With SCAN0, we obtain for Zn₂Pb₂S₃Te in Amm2, #38 a calculated smallest direct gap of 2.590 eV.